DFT results

G₀W₀@r²SCAN gives Zn2SiTe4 [I-4] a calculated band gap by G0W0 of 1.93 eV.